Calculated properties

| compound | system | functional | remark | quadrupole coupling C_Q of ¹⁷O [MHz] | field-gradient asymmetry η |
|---|---|---|---|---|---|
| low-density amorphous structure of InGaZnO₄ at 5.53 grams per cubic centimetre | O atom (bonded to 1 Ga and 3 Zn; 3.87 Å from the defect) at an O vacancy (charge +2; the missing O was bonded to 2 Ga and 2 Zn; nearest metals Zn at 2.1 Å, Ga at 2.3 Å, Ga at 2.4 Å, Zn at 2.4 Å and Ga at 2.9 Å) | r2SCAN | such values missed their lab check; a learned potential made the glass | 1.50 | 0.65 |